DFT results

Crystal & Symmetry & System & Method & Average outward breathing displacement of the defect's nearest neighbours [Å] & Displacement d$_{max}$ of the most displaced host atom [Å] \\
\hline
YCo2Ge2 & I4/mmm & neutral Y vacancy, 25-atom cell & PBEsol & -0.002 & 0.070 \\
LiTi$_{3}$S$_{6}$ & P$\bar{3}$m1 & neutral $\mathrm{Ti_{Li}}$, supercell size: 40 atoms & PBE+D3(BJ) & -0.043 & 0.081 \\
TiS3 & P21/m & neutral Ti vacancy, 32-atom cell & r2SCAN+D3(BJ) & 0.063 & 0.211 \\
ScInN$_{2}$ & P2/m & neutral $\mathrm{V_{Sc}}$ (site 2 of 2), supercell size: 24 atoms & PBEsol & 0.127 & 0.141 \\
TaNbCN & R3m & neutral $\mathrm{Ta_{Nb}}$, supercell size: 28 atoms & r²SCAN & -0.024 & 0.027 \\
Al$_{5}$GaNP$_{2}$As$_{3}$ & Cm & neutral $\mathrm{P_{As}}$ (site 2 of 3), supercell size: 36 atoms & r²SCAN & -0.057 & 0.068 \\
In$_{3}$N$_{2}$As & P6$_{3}$mc & neutral $\mathrm{V_{As}}$, supercell size: 36 atoms & PBE & -0.279 & 0.397 \\
La$_{2}$NCl$_{3}$ & Ibam & neutral $\mathrm{Cl_{N}}$, supercell size: 24 atoms & PBEsol & 0.450 & 0.620 \\
Pd$_{3}$Cu & I4/mmm & neutral $\mathrm{V_{Pd}}$ (site 2 of 2), supercell size: 32 atoms & PBEsol & -0.041 & 0.059 \\
AgScBr$_{4}$ & R$\bar{3}$m & neutral $\mathrm{V_{Ag}}$, supercell size: 24 atoms & PBE+D3(BJ) & -0.098 & 0.185 \\
PbSiGe$_{2}$ & P3m1 & neutral $\mathrm{V_{Si}}$, supercell size: 36 atoms & PBEsol & -0.423 & 0.461 \\
HfZr3TiN5 & R3m & neutral N vacancy (site 2 of 5), 40-atom cell & LDA & 0.063 & 0.099 \\
SnCuPF & P4/mmm & neutral $\mathrm{V_{P}}$, supercell size: 32 atoms & PBE & 0.150 & 1.189 \\
Y$_{2}$InN$_{3}$ & P$\bar{3}$m1 & neutral $\mathrm{Y_{In}}$, supercell size: 24 atoms & r²SCAN & 0.014 & 0.040 \\
CoAl & R$\bar{3}$m & neutral $\mathrm{V_{Co}}$, supercell size: 32 atoms & PBEsol & 0.032 & 0.095 \\
SiGe2N4 & P21/m & neutral Si vacancy, 28-atom cell & PBEsol & 0.061 & 0.180 \\
W2S3Se & P3m1 & neutral W vacancy (next to 6 S), 24-atom cell & PBE+D3(BJ) & 0.014 & 0.089 \\
SnHfNb$_{2}$S$_{8}$ & P3m1 & neutral $\mathrm{V_{S}}$ (site 8 of 8), supercell size: 48 atoms & PBE+D3(BJ) & -0.057 & 0.713 \\
fluorite-type PtAl$_{2}$ & Fm$\bar{3}$m & neutral $\mathrm{V_{Pt}}$, supercell size: 48 atoms & r²SCAN & 0.013 & 0.038 \\
PbCdTe$_{2}$ & R$\bar{3}$m & neutral $\mathrm{Pb_{Te}}$, supercell size: 28 atoms & PBEsol & 0.015 & 0.148 \\
YAg$_{4}$In & F$\bar{4}$3m & neutral $\mathrm{In_{Ag}}$, supercell size: 24 atoms & LDA & 0.006 & 0.085 \\
LiAg$_{2}$ & P2/m & neutral $\mathrm{V_{Ag}}$ (next to 10 Ag and 2 Li), supercell size: 24 atoms & LDA & -0.044 & 0.087 \\
CoSbS & P2$_{1}$3 & neutral $\mathrm{S_{Sb}}$, supercell size: 24 atoms & r²SCAN & -0.151 & 0.171 \\
TiSiC$_{2}$ & P6$_{3}$mc & neutral $\mathrm{V_{C}}$ (next to 3 Si and 1 Ti), supercell size: 32 atoms & PBEsol & 0.022 & 0.210 \\